GaN channel with an amorphous Ga0.8Hf0.2O1.37N0.15 dielectric by dielectric-dependent PBE0 (remark: a learned potential made the glass) => calculated insulator band gap 4.507 eV